Calculated properties

SnSe0.25Te0.75 (space group Pnma), random alloy by r2SCAN+rVV10 → cell volume per atom 31.1 Å3/atom
Ba2Ta6O15(TeO3)2 (space group C2/m), (20-1) surface, ending in half a plane of O over 3 O by r²SCAN → occupied surface-state energy relative to the VBM 0.19 eV, isotropic part of the surface stress tensor (positive for tension) 1.5 N/m
Al2YSi2 (space group P-3m1), (10-10)-oriented surface, terminated by Y over AlSi by r²SCAN → vacuum work function 2.74 eV
Cd(HF)(AsF6)2 (space group P21/c), interstitial H by r2SCAN with HSE06 band edges → (-/+) defect level above the top of the valence band 4.78 eV, (-/+) defect level below the bottom of the conduction band 2.21 eV
tin monosulfide (space group Cmc2_1), (130)-oriented surface, terminated by S over Sn by r2SCAN+rVV10 → surface energy per unit area 0.53 J m-2
cesium scandium molybdate (space group P-3m1), magnesium incorporated on the scandium sublattice (MgSc), defect formation energy minimized over growth conditions by r2SCAN with HSE06 band edges (remark: further charges may be stable) → ΔHf (EF = E_VBM + Eg/2) 0.62 eV
CaScS2F (space group P4/nmm), (100) surface, ending in CaScS2F over CaScS2F, from the bulk band edges by r²SCAN → electron affinity χ 5.96 eV
Sc0.75Y0.25AlO3 (space group Pnma), random substitutional alloy by HSE → band gap to the lowest conduction band at (0, 0.5, 0.5) on the Brillouin zone boundary 6.66 eV, conduction band edge near k = (0, 0, 0.27) relative to the VBM 6.67 eV, conduction band edge near k = (0, 0.43, 0) relative to the VBM 6.68 eV, conduction band edge near k = (0, 0, 0.13) relative to the VBM 6.75 eV, conduction band edge near k = (0.33, 0, 0) relative to the VBM 6.77 eV, band gap to the lowest conduction band at (0.5, 0, 0) on the Brillouin zone boundary 6.78 eV
diamond cubic silicon, boron–vacancy pair (BSi–VSi) by r²SCAN → ΔE relative to the closest pair (lowest found, q = -1, d = 3.85 Å) 0.05 eV, ΔE relative to the closest pair (lowest found, q = -1, d = 4.52 Å) 0.19 eV, ΔE relative to the closest pair (lowest found, q = -1, d = 5.45 Å) 0.18 eV
Sb4Se3S3 (space group Pmc2_1), vacancy on the antimony sublattice (VSb), 2b site (0.5, 0.42, 0.94), under growth conditions most favorable to the defect by r2SCAN+rVV10 with HSE06 band edges (remark: further charges may be stable) → formation energy in the +1 charge state with the Fermi level at the valence band maximum 0.38 eV, formation energy in the 0 charge state with the Fermi level at the valence band maximum 1.56 eV, formation energy in the -1 charge state with the Fermi level at the valence band maximum 1.96 eV, formation energy in the -2 charge state with the Fermi level at the valence band maximum 2.77 eV, formation energy in the -3 charge state with the Fermi level at the valence band maximum 2.85 eV
CoBaGe (space group Cmme) by r2SCAN+rVV10 → bulk interlayer spacing 9.85 Å, distance of closest approach between atoms of different layers 5.10 Å
V3Sc2O8 (space group P-1), (010)-oriented surface, terminated by O over O and ScV, from the bulk band edges by r2SCAN+U → electron affinity χ 3.42 eV
alpha-aluminum fluoride (space group R-3c), chlorine incorporated on the fluorine sublattice (ClF), defect formation energy minimized over growth conditions by r2SCAN with HSE06 band edges → formation energy in the +2 charge state with the Fermi level at the valence band maximum -1.95 eV, formation energy in the +1 charge state with the Fermi level at the valence band maximum -1.12 eV, formation energy in the 0 charge state with the Fermi level at the valence band maximum 1.31 eV
beta-tungsten trioxide (space group Pbcn), interstitial copper (Cu_i), defect formation energy minimized over growth conditions by r2SCAN with HSE06 band edges (remark: further charges may be stable) → formation energy in the +3 charge state with the Fermi level at the valence band maximum -5.12 eV, formation energy in the +2 charge state with the Fermi level at the valence band maximum -4.35 eV, formation energy in the +1 charge state with the Fermi level at the valence band maximum -2.03 eV, formation energy in the 0 charge state with the Fermi level at the valence band maximum 0.84 eV
hexagonal nickel nitride, neutral vacancy on the nickel sublattice (VNi), at the Ni-rich extreme by r²SCAN → E_form 0.76 eV
InTb3S6 (space group Pnnm), (110)-oriented surface, terminated by a half layer of In2S4 over S, from the bulk band edges by r²SCAN (remark: 4f levels left out) → electron affinity χ 5.02 eV